Simulation summary

Crystal; Space group; Functional; Result
CoMnGaO4; P4122, no. 91; HSE06; theoretical E_g^dir 3.37 eV
Li2TaNbO6; P4mm, no. 99; HSE06; "theoretical E_g^dir 3.62 eV; theoretical energy gap including spin-orbit interaction 3.56 eV; theoretical smallest same-k valence-to-conduction gap with SOC 3.62 eV"
Sr2YCu2GaO7; Ima2, no. 46; HSE06; theoretical E_g^dir 3.49 eV
alpha-FeSO4; -; HSE06; theoretical E_g^dir 4.23 eV